DFT results

Compound  Space group  System  Method  Adsorption energy of H2O by r2SCAN [eV]  Adsorption energy of NH3 by r2SCAN [eV]  Adsorption energy of H2O less that of NH3 by r2SCAN [eV]
WTaSi  No. 189  (112̄1) slab, slab: large  r2SCAN meta-GGA  -1.03  -1.48  0.45